First-principles data

At the r2SCAN level, an H atom (neighbours In at 1.78 Å (which has 5 O), Zn at 1.89 Å (3 O); nearest O at 2.53 and 2.66 Å) at an O vacancy holding two H (charge 0; as two H on metals; the missing O was bonded to 2 In and 1 Ga; nearest metals Ga at 1.8 Å, In at 2.3 Å, Zn at 2.8 Å, In at 2.9 Å and Zn at 3.5 Å) in a-InGaZnO4 cooled at a rate of 270 × 10¹² K/s (remark: such values missed their lab check, which had only other elements; a learned potential made the glass; includes a lasting rearrangement of the glass) shows a quadrupole coupling C_Q of ²H of 0.061 MHz and a field-gradient asymmetry η of 0.12.